[r2SCAN] TaC (P63/mmc): resistivity times mean free path = 20.4 10⁻¹⁶ Ω m², resistivity times mean free path, along the best axis = 17.7 10⁻¹⁶ Ω m², resistivity times mean free path, along the worst axis = 29.1 10⁻¹⁶ Ω m², spin polarisation of the current, negative for the minority spin = 0.00 %